Simulation summary

crystal & system & theory & remark & work function [eV] \\
\hline
CuO (copper oxide) & two-dimensional crystal & PBE & - & 5.01 \\
NbNBr & two-dimensional crystal & PBEsol & doubtful & 4.85 \\
Mo2NbS5Se & sheet & PBE & doubtful & 5.67 \\
NiTe (nickel telluride) & two-dimensional crystal, ε$_{biax}$ = +3.6% in plane & PBE & - & 4.43 \\